DFT results

Sn3GeO4 (space group Cm) by rev-vdW-DF2 (remark: doubtful: the cell's symmetry or starting geometry may have kept it from a lower structure) => mean electron effective mass 0.34 m_e
Pb2SnTiO6 (space group P21/c) by PBEsol (remark: doubtful) => mean electron effective mass 0.69 m_e
ordered MgS₀.₅Se₀.₅ (space group P4/mmm), +1.5% uniaxial strain along [110] by LDA (remark: doubtful) => mean electron effective mass 0.31 m_e
Zr₂PtNiGe₂ (space group P-4m2) by r²SCAN+rVV10 => mean electron effective mass 0.75 m_e
CrO3 (space group Ama2) by r²SCAN (remark: doubtful) => mean electron effective mass 6.61 m_e
ordered ScGa₀.₅Al₀.₅O₃ (space group Cm) by LDA => mean electron effective mass 0.56 m_e
ordered WSe₁.₂₅Te₀.₇₅ (space group P3m1), -1.5% uniaxial strain along [1-100] by PBE+D3(BJ) (remark: doubtful: the gap is so narrow that the bands may be inverted) => mean electron effective mass 0.56 m_e
theta-Al2O3 (space group C2/m), -0.8% uniaxial strain along [010] by BLYP+D3(BJ) => mean electron effective mass 0.42 m_e